{"compound": "IrF4", "space_group": "Fdd2", "system": "(010) surface, 14.3 Å film", "method": "hybrid DFT (HSE06)", "calculated band gap E_g [eV]": 0.82}